DFT results

Task: estimate the TASK result for a regular As-As bond near the interface of Al2O3 on As-terminated GaAs(001) (1.5 Å into the GaAs from interface 2, the lower As-terminated (001) face of GaAs against Al2O3, at a site bonded to 1 Al + 1 As + 2 Ga) (remark: one site in one model; a lower state of another sort isn't counted; a charge may be bound only by the small cell; the same calculation in HSE06 missed its lab check).
Answer: transition level above valence band of GaAs (0/-1) 1.29 eV